Calculated properties

When intermetallic CuZn2Al (No. 59) is calculated with DFT-PBEsol, the min. optical phonon freq. at Γ (imag. as negative) is 60.93 cm-1.
We ran DFT-PBEsol on intermetallic Mg2ScPd2 (No. 12) (+1.6% strain along the [001] axis, no transverse cell relaxation) and found that its min. optical phonon freq. at Γ (imag. as negative) is 81.30 cm-1.